## AgBi3O6 (P2/m)
DFT (r2SCAN) results
softest optical mode frequency at q = 0 (negative if unstable): 31.34 cm⁻¹